- GdMgPd (space group No. 189): r²SCAN bulk elastic modulus 73 GPa
- antiperovskite Mn3NiN (space group No. 221): r²SCAN total magnetic moment per atom 0.0 μB/atom